Calculations on aqueous Si-Br bond hydrolysis in the halogen-etched Si model cluster Si(SiH$_3$)$_3$-Br (associative reaction in pure water with 3 more waters included explicitly) with ωB97M-V/SMD//B3LYP-D4 (remark: this method missed its lab check) yield a Gibbs energy of the reactant complex relative to the separated reactants (25 °C) of 18.7 kJ/mol, a Gibbs energy of the intermediate relative to the separated reactants (adduct, 25 °C) of 8.9 kJ/mol, a Gibbs energy of the second transition state relative to the separated reactants (Si-Br breaks and H transfer, 25 °C) of 14.9 kJ/mol and a Gibbs energy of the product complex relative to the separated reactants (25 °C) of 3.7 kJ/mol.

With ωB97M-V without VV10//ωB97X-D3(BJ), we obtain for gaseous AlMe2(NHtBu) (name: (tert-butylamido)dimethylaluminium) (remark: not checked against measurements) a mean static electronic polarizability of 16.6 Å³.

With harmonic transition-state theory on RPBE//rev-vdW-DF2, we obtain for the conversion of Mo(C$_6$H$_6$)* to C$_6$H$_6$* and Mo* on the oxygen-covered (10.7 atoms/nm²) (110) face of molybdenum (A = 1.12 nm²) (remark: the layer has a lower arrangement that the search missed; only an estimate, as no saddle converged) a log10 of the forward rate constant in s⁻¹ (200 °C) of -8.7, a log10 of the forward rate constant in s⁻¹ (300 °C) of -4.8 and a log10 of the forward rate constant in s⁻¹ (400 °C) of -2.1.

With r2SCAN+rVV10, we obtain for a Ta atom (bonded to 5 Cl, and to 2 Si and 2 Ti of the surface) of intact adsorbed TaCl5 on bare TiSi$_2$ (001) substrate (C54 phase) (adsorbed at an areal density of 0.64/nm²) (remark: the thin slab distorts; the surface is metastable, as it has a lower form; at best metastable, as a reacted form is lower) a shortest bond length Ta-Cl of 2.40 Å, a longest bond length Ta-Cl of 2.66 Å, a bond length Ta-Si (to the surface) of 2.55 Å, a bond length Ta-Ti (to the surface) of 3.13 Å and a height above the adsorbate-free surface's top heavy atom of 2.1 Å.

With RPBE-D3//r2SCAN+rVV10, we obtain for CF$_3$COOH adsorbed on amorphous SiO$_2$ with 2.1 OSiMe3 and 2.1 OH per nm² (molecularly adsorbed at 0.69 per nm²) (remark: not checked against measurements; one small patch, and a learned potential made the glass; the surface is metastable, as it has a lower form; at best metastable, as a reacted form is lower in r2SCAN+rVV10) an adsorption energy (negative if bound) of -0.60 eV.

With rev-vdW-DF2, we obtain for SiCl$_2$I$_2$* on Co/Si-terminated CoSi(100) (remark: an adsorbed state has a lower form, perhaps behind a barrier) a shortest bond from adsorbate I to surface Co of 2.57 Å, a longest Cl-Si bond length within the adsorbate of 2.06 Å and a Si-I bond length within the adsorbate of 2.52 Å.

Calculations on one Kr atom in amorphous organosilicate dielectric (SiCOH) with a CH$_2$ bridge fraction of 0.25 (model composition Si$_{32}$C$_{16}$O$_{48}$H$_{32}$) (transition-state geometry, one cell's bottleneck, ring composition 8 Si, 2 C, 6 O, center 1.7 Å from the nearest unperturbed host atom, shortest guest–host distance 2.77 Å (Kr–H)) with r2SCAN+rVV10 (remark: the glass is a bond-switching model) yield a Bader charge of Kr of 0.02 e, a largest displacement of an atom of the glass of 1.33 Å and a strain energy of the glass of 0.62 eV.

With r2SCAN+rVV10, we obtain for a free-standing (001) film of 2 cation layers cut from β (C2/m) Ga2O3 (indexed on a 12.2 × 3.0 × 5.8 Å cell, bare) (remark: this method missed its lab check; the film left that phase as it relaxed, and what it became depends on the search) a change from the bulk in the spacing between cation layers 1 and 2 (counted from the surface, mean of both faces) of 9.5 %.

With r²SCAN, we obtain for P bound to a monovacancy in elemental rhodium in No. 225 (vacancy creation plus P insertion beside 12 Rh, PH$_3$ dissociating to supply P and give off H$_2$) (remark: not checked against measurements) a solution energy (without zero-point energy) of -0.31 eV.

Calculations on rutile TiO2 with 2 Al for Ti and 1 O vacancy in 8 formula units (one quasi-random cell, stress-free) with HSE06 on r2SCAN+rVV10 geometries (remark: not checked against measurements) yield an energy relative to 0.75 rutile TiO2 + 0.125 corundum Al2O3 of 207.7 meV per formula unit.

With r2SCAN-D4//ωB97X-D3(BJ), we obtain for gaseous MoH5⁻ (triplet, anion of: molybdenum pentahydride) (remark: the singlet is spin-contaminated, so the true gap is probably about twice this) an electronic energy of the singlet relative to the triplet of 0.32 eV.

Calculations on substitutional Cu on the Si site in 4H-carborundum (ground-state configuration in each charge state) with DD-r2SCAN (remark: not checked against measurements) yield a lowest principal value of the elastic dipole (positive if it expands the crystal) (charge 0) of 4.8 eV, a middle principal value of the elastic dipole (positive if it expands the crystal) (charge 0) of 4.8 eV and a highest principal value of the elastic dipole (positive if it expands the crystal) (charge 0) of 5.0 eV.

Calculations on the reaction O-H* + HfCp2Cl2 → O-Hf(C5H5)2Cl* + HCl (HfCp2Cl2 = dichlorobis(cyclopentadienyl)hafnium) on model native oxide of Cu: Cu$_2$O(100), bridging OH coverage 5.6 per nm² (in-plane cell area 1.43 nm², pressure of the gas 10 Pa) with transition-state theory on HSE06-D3(BJ)//r2SCAN+rVV10 (remark: r2SCAN+rVV10 missed its lab check on sticking probabilities) yield a log10 of the net rate per site in s⁻¹, ignoring competing reactions (150 °C) of 4.1, a log10 of the net rate per site in s⁻¹, ignoring competing reactions (250 °C) of 4.1, a log10 of the net rate per site in s⁻¹, ignoring competing reactions (350 °C) of 3.8 and a log10 of the net rate per site in s⁻¹, ignoring competing reactions (450 °C) of 3.3.

Calculations on acetylacetone (enol) adsorbed on hydroxylated monoclinic HfO2(-111), with 2.3 terminal OH and 2.3 bridging OH per nm² (coverage 0.76 per nm², reacted: split into C5H7O2 (on Hf) and H (on O), 1 O-H bond opened) with HSE06-D3//r2SCAN+rVV10 (remark: not checked against measurements; other products may be lower) yield a reactive adsorption energy from the gas (negative if exothermic) of -2.03 eV.

With PBE0-D3(BJ), we obtain for the gas-phase reaction Cu(dmap)2 → Cu(dmap) + dmap (dmap: 1-dimethylamino-2-propoxo) a Cu-O distance to the leaving ligand in the reactant of 1.863 Å, a Cu-N distance to the leaving ligand in the reactant of 2.061 Å, a total Wiberg-Mayer bond order to the leaving ligand of 0.64, a Bader charge on the leaving ligand in the reactant of -0.55 e and an electronic dissociation energy to unrelaxed fragments of 418 kJ/mol.

With HSE, we obtain for P on O's site in wurtzite BeO in P63mc (charge -1) a distance from P to Be (the 3 nearest Be) of 1.89 Å, a stretching force constant between P and Be (the 3 nearest Be) of 16.4 eV/Å², a distance from P to Be (the 4th nearest Be) of 1.92 Å and a stretching force constant between P and Be (the 4th nearest Be) of 13.8 eV/Å².

Calculations on aqueous [Co(C2H3N3)(H2O)5]³⁺ (octahedral, singlet, ligand bound by 1 ring N, protonated at ring N; ligand, in any protonation state: 1,2,4-triazole) with B3LYP-D4/C-PCM with no outer waters yield a bond length from Co to the ligand's ring N of 1.899 Å, a shortest bond length from Co to water of 1.910 Å and a longest bond length from Co to water of 1.939 Å.

Calculations on a H interstitial paired with substitutional Mg on the Zn site in indium gallium zinc oxide in No. 10 (Ga and Zn ordered in rows, charge +1, C1 symmetry, atom: the defect's H, with 1 O as neighbours) with r²SCAN yield a single-atom (Einstein) wavenumber (stiffest axis, with all other atoms held) of 3548 cm-1, a single-atom (Einstein) wavenumber (middle axis, with all other atoms held) of 839 cm-1 and a single-atom (Einstein) wavenumber (softest axis, with all other atoms held) of 641 cm-1.

With r2SCAN ΔSCF on r2SCAN+rVV10 geometries, we obtain for a C atom (in CH3; bonded to 3 H, and to Al of the surface) of reacted SiMe4 (split into C3H9Si (on Al and N) and CH3 (on Al)) on bare AlN(10-10) (coverage 1.08 per nm²) (remark: its lab check passed, but had no case like this; other products may be lower) a core-level C 1s binding energy (from the vacuum level of the adsorbate-free surface, calibrated to one measured line) of 287.82 eV.

Calculations on the reaction of adsorbed SiF with adsorbed H to give adsorbed HF and adsorbed Si on the Si-terminated (112) surface of tetragonal WSi$_2$ with harmonic transition-state theory on rev-vdW-DF2 (remark: this method missed its lab check on barriers; the surface itself rearranges) yield a log10 of the forward rate constant in s⁻¹ (200 °C, per site at unit coverages) of -6.9, a log10 of the forward rate constant in s⁻¹ (300 °C, per site at unit coverages) of -3.4 and a log10 of the forward rate constant in s⁻¹ (400 °C, per site at unit coverages) of -0.9.

With PBEsol ΔSCF on r2SCAN+rVV10 geometries, we obtain for an F atom (in F4S; bonded to S, and to Co of the surface) of reacted SF6 (split into F4S (on Co) and 2 × F (on Co)) on clean Co(0001) (adsorbed at an areal density of 1.19/nm²) (remark: not checked against measurements; other products may be lower) a core-level F 1s binding-energy shift (relative to F bonded to S in gaseous SF6, after adding the adsorbate-free surface's work function) of -5.16 eV.

Calculations on TiO$_2$ (rutile phase, 8-f.u. supercell, 5 Ti replaced with Zr) (one quasi-random cell, stress-free, space group Imm2, the ideal rutile cell's axes a ≤ b, single domain at 0 K and fixed strain) with LDA (remark: the same calculation in r2SCAN+rVV10 missed its lab check; the cell is polar, so this may be a frozen ferroelectric's response; undoped rutile TiO2 comes out much too soft) yield a mean static permittivity of 48.6, a static permittivity along a of 46.5, a static permittivity along b of 46.5 and a static permittivity along c of 52.7.

With HSE06 on r2SCAN geometries, we obtain for an H atom (neighbours Ga at 1.55 Å (which has 3 O), Zn at 1.71 Å (4 O); nearest O at 2.22 and 2.59 Å) at interstitial H (charge -1; as H on metal; nearest metals Ga at 1.5 Å, Zn at 1.7 Å, Ga at 2.9 Å, Ga at 3.3 Å and Ga at 3.4 Å) in a-In–Ga–Zn–O with cation ratio In:Ga:Zn = 1:4:1 (remark: such values missed their lab check, which had only other elements; a learned potential made the glass; usually not the lowest form at this charge) a quadrupole coupling C_Q of ²H of 0.100 MHz and a field-gradient asymmetry η of 0.23.

Calculations on gaseous SnCl2(NMe3)⁻ (doublet, in loosely held pieces, anion of: dichloro(trimethylamine)tin) with ωB97X-D3(BJ) yield a Hirshfeld charge on the Sn atom of -0.12 e, a Hirshfeld charge on each Cl atom of -0.39 e, a Hirshfeld spin population on the Sn atom of 0.87 and a Hirshfeld spin population on each Cl atom of 0.06.